monoclinic Nb₆C₅ (131) by r2SCAN (remark: on (131), nearest to Nb) => activation barrier Ea for H₂O(ads) dissociation calculated with the r2SCAN functional 0.60 eV, ETS for H₂O dissociation in r2SCAN -0.065 eV
Ag8Sn3 (P21/m) by r2SCAN => V/N 19.1 Å^3/atom